Pd₁₂Te (R3̄) was studied in DFT (PBEsol), where its shear modulus equals 41 GPa and its Young's modulus equals 116 GPa.

Within r2SCAN meta-GGA, Hg₂Ir₂O₇ (Fd3̄m) is found to have a shear modulus of 84 GPa and a Young's modulus of 220 GPa.

Fe₄CoSiB₂ (I4/mcm) was studied in r2SCAN meta-GGA, where its shear modulus equals 110 GPa and its Young's modulus equals 281 GPa.

Within r2SCAN+rVV10, Th4OsBi3 (P2/c) is found to have a shear modulus of 32 GPa and a Young's modulus of 83 GPa.